CsRb(N3)2 [P4/mbm] by r²SCAN → B_0 19 GPa
Sr4H4I3Cl [Pmm2] by r2SCAN+rVV10 → B_0 29 GPa
PbB2O3F2 [P31m] by r²SCAN → B_0 75 GPa
zinc tetrafluoroberyllate [I41/a] by r²SCAN → B_0 82 GPa
Rb2(N3)Cl [C2/m] by r2SCAN+rVV10 → B_0 17 GPa
potassium sodium tantalum oxide KNa2TaO4 [P2/c] by r²SCAN → B_0 54 GPa
ytterbium aluminum germanide Yb2AlGe2 [P4/mbm] by r²SCAN → B_0 70 GPa
potassium pentafluorotellurate [Pbcm] by r²SCAN → B_0 15 GPa
rubidium copper telluride RbCuTe [Cmcm] by r2SCAN+rVV10 → B_0 16 GPa
Mg2Co5SiB2 [P4/mbm] by r²SCAN → B_0 209 GPa
RbBrCl2 [Pnma] by r2SCAN+rVV10 → B_0 15 GPa
intermetallic LiAuGa [P63/mmc] by r²SCAN → B_0 77 GPa